Calculated properties

orthorhombic AuCu$_4$In$_3$ in Pmm2 by r²SCAN+SOC → density of states N(E) averaged over approximately E$_F$ ± 0.4 eV 0.385 states/eV per atom
orthorhombic Y$_2$Sc in Cmcm by SG4 → density of states N(E) averaged over approximately E$_F$ ± 0.4 eV 1.695 states/eV per atom